First-principles data

| Compound | Space group | Case | Functional | Ionization potential [eV] |
|---|---|---|---|---|
| rhombohedral HgCd2Cl6 | R-3m | (0001)-oriented surface | r2SCAN+rVV10 | 7.9 |